| crystal | symmetry | case | theory | remark | result | experimental value |
|---|---|---|---|---|---|---|
| BaTaNbSe4 | Pbcm | - | HSE06 | - | calculated least direct gap 1.09 eV; density 6.93 g/cm³; energy above competing phases 28 meV/atom | - |
| (001)-oriented Be2 Ru1 Si1 surface | P4/mmm | - | PBEsol | - | surface energy 2.03 J/m² | - |
| (10$\bar{1}$4)-oriented Ba1 Br11 Cl3 W6 surface | R3 | - | r2SCAN | - | surface energy 0.18 J/m² | - |
| F3 Mo4 Nb3 S14 Sr3 | P1 | compare: mixture | PBEsol against the same mixture relaxed again | - | energy in PBEsol above the mixture of its competing phases 20 meV per atom | - |
| Al1 B4 Mn1 | P6/mmm | - | r2SCAN | - | density 4.14 g/cm³; energy above competing phases 18 meV/atom; cohesive energy 5.44 eV/atom; states at Fermi level 0.19 per eV per atom | - |
| gallium(II) oxide (GaO) | I4/mmm | - | r2SCAN | - | electronic permittivity by r2SCAN 4.40 | - |
| C3 Sc2 W1 | C2/m | - | r2SCAN, with independent particles | - | film's extinction coefficient k at 193 nm 2.04; film's refractive index n at 193 nm 1.98; thickness for an optical density of 3 at 193 nm 52 nm | - |
| Na2NiHfO4 | P2/c | temperature: 300 | Boltzmann equation in r2SCAN+U | without scattering by spins | mean lattice thermal conductivity in r2SCAN+U at 300 K 5.66 W/(m K); lattice thermal conductivity in its worst direction at 300 K by the Boltzmann equation in r2SCAN+U 4.30 W/(m K); ratio of the best direction's lattice thermal conductivity to the worst's at 300 K by the Boltzmann equation in r2SCAN+U 1.67 | - |
| SrHg3Ti4O12 | R3 | - | the Wannier-Mott model (on r2SCAN's masses and permittivity) | by the Wannier-Mott model | calculated binding energy of the exciton that the optical gap counts 0.14 eV | - |
| La2 Pb1 S4 | I$\bar{4}$2d | - | r2SCAN+rVV10 | - | net magnetic moment 0.00 μB per atom | - |
| O20 Sb1 V7 | P1 | - | r2SCAN | - | electronic permittivity 5.68 | - |
| Cu4 Se4 Ti1 | R3m | temperature: 300 | Boltzmann equation in PET-MAD, on a structure that the potential relaxed and DFT didn't | - | share of the lattice thermal conductivity that is tunnelling between modes at 300 K by the Boltzmann equation in a learned potential 7.88 %; share of the heat-carrying phonons' scattering that is by four-phonon collisions at 300 K by the Boltzmann equation in a learned potential 18.0 %; free path beyond which half of the heat is carried at 300 K by the Boltzmann equation in a learned potential 49.9 nm; lattice thermal conductivity along a at 300 K by the Boltzmann equation in a learned potential 1.66 W/(m K); lattice thermal conductivity along b at 300 K by the Boltzmann equation in a learned potential 1.66 W/(m K); lattice thermal conductivity along c at 300 K by the Boltzmann equation in a learned potential 1.17 W/(m K) | - |
| Th3Ni4Ge4 | Immm | - | r2SCAN | - | formation energy -0.79 eV per atom | - |
| Cu1 Rb1 S3 Te1 | P2$_{1}$3 | - | r2SCAN+rVV10 | - | calculated band gap 2.16 eV | Cu1 Rb1 S3 Te1 (phase not stated): band gap 1.95 eV |
| SnGe3Si4 | I-42m | - | r2SCAN | - | density 4.11 g/cm³; energy above competing phases 69 meV/atom; cohesive energy 4.13 eV/atom | - |
| As2 Bi17 | C2/m | - | r2SCAN+rVV10 | - | lowest plasma frequency of any direction 2.27 eV; highest plasma frequency of any direction 3.47 eV; plasma frequency along a 2.66 eV; plasma frequency along b 2.71 eV; plasma frequency along c 3.20 eV; root-mean-square Fermi velocity 4.93 10⁵ m/s | - |
| PtAsP | P213 | - | HSE06 | - | calculated band gap 1.17 eV | - |
| silver metaniobate (AgNbO$_{3}$) | R$\bar{3}$ | - | Meep, on r2SCAN with the gap of HSE06 | - | wire-grid extinction ratio at 193 nm 32.0 dB; wire-grid transmittance at 193 nm 29 % | - |
| K1 N6 Zr5 | P$\bar{3}$m1 | - | isotropic Eliashberg theory in r2SCAN | - | superconducting temperature by isotropic Eliashberg theory in r2SCAN 13.4 K | - |
| LaNb3O8 | Pmma | - | r2SCAN | - | shear modulus 70 GPa; Young's modulus 186 GPa | - |
| (107)-oriented Si6 Ta1 W2 surface | I4/mmm | - | r2SCAN | - | work function 4.54 eV | - |
| iron orthovanadate (FeVO$_{4}$) | P$\bar{1}$ | - | PBEsol, on the structure from r2SCAN+U, of the electrons alone, at long wavelengths | - | refractive index in PBEsol 3.978; birefringence in PBEsol 1.213 | - |
| Au7 Cu4 Ge1 | P4/mmm | start: r²SCAN | G0W0@r2SCAN | - | lifetime of electrons at 2 eV by G0W0 14.3 fs; inelastic mean free path of electrons at 2 eV by G0W0 13.7 nm; lifetime of holes at 2 eV by G0W0 21.3 fs; inelastic mean free path of holes at 2 eV by G0W0 3.4 nm; inelastic mean free path of electrons at 5 eV by G0W0 3.2 nm | - |
| As1 Be1 Na1 | P6$_{3}$/mmc | temperature: 300 | Boltzmann equation in PET-MAD, on a structure that the potential relaxed and DFT didn't | - | share of the lattice thermal conductivity that is tunnelling between modes at 300 K by the Boltzmann equation in a learned potential 0.40 %; share of the heat-carrying phonons' scattering that is by four-phonon collisions at 300 K by the Boltzmann equation in a learned potential 28.4 %; free path beyond which half of the heat is carried at 300 K by the Boltzmann equation in a learned potential 34.6 nm; lattice thermal conductivity along a at 300 K by the Boltzmann equation in a learned potential 18.13 W/(m K); lattice thermal conductivity along b at 300 K by the Boltzmann equation in a learned potential 18.13 W/(m K); lattice thermal conductivity along c at 300 K by the Boltzmann equation in a learned potential 3.42 W/(m K) | - |